Calculated properties

crystal, symmetry, system, method, calculated band-gap energy [eV]
hexagonal AlB2, P6/mmm, keeping the MgB2 lattice, HSE, 0.00